First-principles data

r2SCAN + SOC + Boltzmann transport with a constant mean free path gives ScAgSn (P-62m) (r2SCAN structure) (remark: the same calculation in r2SCAN missed its lab check; so anisotropic that a polycrystal's value can lie far from the mean) a low-field ordinary Hall constant at 295 K for a field applied along the a direction (positive if hole-like) of -23.3 ×10⁻¹⁰ m³/C, a normal Hall coefficient at 295 K in a weak magnetic field parallel to c (negative for n-type conduction) of 47.7 ×10⁻¹⁰ m³/C and an orientation-averaged normal Hall coefficient at 295 K (low field, negative for n-type conduction) of 0.392 ×10⁻¹⁰ m³/C. r2SCAN + SOC + Boltzmann transport with a constant mean free path gives Au₂ScAl (Fm3̄m) (structure optimized with r2SCAN) (remark: the same calculation in r2SCAN missed its lab check) a weak-field ordinary Hall coefficient at 295 K of 0.577 ×10⁻¹⁰ m³/C. r2SCAN + SOC + Boltzmann transport with a constant mean free path gives BaCu₂Ga (R3̄m) (structure optimized with r2SCAN) (remark: the same calculation in r2SCAN missed its lab check; so anisotropic that a polycrystal's value can lie far from the mean) a low-field ordinary Hall constant at 295 K for a field applied along the a direction (positive if hole-like) of 0.538 ×10⁻¹⁰ m³/C, a normal Hall coefficient at 295 K in a weak magnetic field parallel to c (negative for n-type conduction) of 3.79 ×10⁻¹⁰ m³/C and an orientation-averaged normal Hall coefficient at 295 K (low field, negative for n-type conduction) of 1.62 ×10⁻¹⁰ m³/C. LAK + Boltzmann transport with a constant relaxation time predicts that B2 CaCd (Pm-3m) (r2SCAN structure) (remark: the same calculation in r2SCAN missed its lab check on Hall coefficients for a constant mean free path) has a weak-field ordinary Hall coefficient at 295 K of -0.130 ×10⁻¹⁰ m³/C. r2SCAN + SOC + Boltzmann transport with a constant mean free path predicts that A15 Zr₃Au (Pm3̄n) (structure optimized with r2SCAN) (remark: the same calculation in r2SCAN missed its lab check; the mean Hall coefficient's sign depends on the scattering that is assumed) has a weak-field ordinary Hall coefficient at 295 K of 0.196 ×10⁻¹⁰ m³/C. PBEsol + Boltzmann transport with a constant relaxation time predicts that rock-salt ScP (Fm-3m) (r2SCAN structure) (remark: the same calculation in r2SCAN missed its lab check on Hall coefficients for a constant mean free path; the mean Hall coefficient's sign depends on the scattering that is assumed) has a weak-field ordinary Hall coefficient at 295 K of -2.67 ×10⁻¹⁰ m³/C. LAK + Boltzmann transport with a constant mean free path predicts that YAl₂Si₂ (P3̄m1) (structure optimized with r2SCAN) (remark: the same calculation in r2SCAN missed its lab check; so anisotropic that a polycrystal's value can lie far from the mean) has a low-field ordinary Hall constant at 295 K for a field applied along the a direction (positive if hole-like) of -7.40 ×10⁻¹⁰ m³/C, a normal Hall coefficient at 295 K in a weak magnetic field parallel to c (negative for n-type conduction) of -2.77 ×10⁻¹⁰ m³/C and an orientation-averaged normal Hall coefficient at 295 K (low field, negative for n-type conduction) of -5.86 ×10⁻¹⁰ m³/C. HSE06 + Boltzmann transport with a constant relaxation time gives Sc₅Ge₃ (P6₃/mcm) (structure optimized with r2SCAN) (remark: the same calculation in r2SCAN missed its lab check on Hall coefficients for a constant mean free path) a low-field ordinary Hall constant at 295 K for a field applied along the a direction (positive if hole-like) of -0.194 ×10⁻¹⁰ m³/C, a normal Hall coefficient at 295 K in a weak magnetic field parallel to c (negative for n-type conduction) of 2.08 ×10⁻¹⁰ m³/C and an orientation-averaged normal Hall coefficient at 295 K (low field, negative for n-type conduction) of 0.563 ×10⁻¹⁰ m³/C. RPBE + Boltzmann transport with electron-phonon scattering gives full-Heusler Ni₂HfSn (Fm3̄m) (remark: the same calculation in r2SCAN missed its lab check on Hall coefficients for a constant mean free path) a weak-field ordinary Hall coefficient at 295 K of 3.29 ×10⁻¹⁰ m³/C and a Hall mobility limited by electron-phonon scattering at T = 295 K of 8.2 cm² V⁻¹ s⁻¹. r2SCAN + Boltzmann transport with a constant relaxation time predicts that ZrTiAs (I4/mmm) (structure optimized with r2SCAN) (remark: this method missed its lab check on Hall coefficients for a constant mean free path; so anisotropic that a polycrystal's value can lie far from the mean) has a low-field ordinary Hall constant at 295 K for a field applied along the a direction (positive if hole-like) of 18.2 ×10⁻¹⁰ m³/C, a normal Hall coefficient at 295 K in a weak magnetic field parallel to c (negative for n-type conduction) of 1.35 ×10⁻¹⁰ m³/C and an orientation-averaged normal Hall coefficient at 295 K (low field, negative for n-type conduction) of 12.6 ×10⁻¹⁰ m³/C. PBEsol + Boltzmann transport with a constant mean free path predicts that KAu3Sn3 (Pmmn) (r2SCAN structure, axes a < b < c) (remark: the same calculation in r2SCAN missed its lab check) has a low-field ordinary Hall constant at 295 K for a field applied along the a direction (positive if hole-like) of 0.890 ×10⁻¹⁰ m³/C, an initial slope dρ_H/dB of the ordinary Hall resistivity for B ∥ b at 295 K (negative if electron-like) of -1.91 ×10⁻¹⁰ m³/C, a normal Hall coefficient at 295 K in a weak magnetic field parallel to c (negative for n-type conduction) of -1.20 ×10⁻¹⁰ m³/C and an orientation-averaged normal Hall coefficient at 295 K (low field, negative for n-type conduction) of -0.740 ×10⁻¹⁰ m³/C. HSE06 + Boltzmann transport with a constant relaxation time gives CaPtAs (I4₁md) (structure optimized with r2SCAN) (remark: the same calculation in r2SCAN missed its lab check on Hall coefficients for a constant mean free path; a component's sign depends on the scattering that is assumed; so anisotropic that a polycrystal's value can lie far from the mean) a low-field ordinary Hall constant at 295 K for a field applied along the a direction (positive if hole-like) of 5.67 ×10⁻¹⁰ m³/C, a normal Hall coefficient at 295 K in a weak magnetic field parallel to c (negative for n-type conduction) of -0.174 ×10⁻¹⁰ m³/C and an orientation-averaged normal Hall coefficient at 295 K (low field, negative for n-type conduction) of 3.72 ×10⁻¹⁰ m³/C.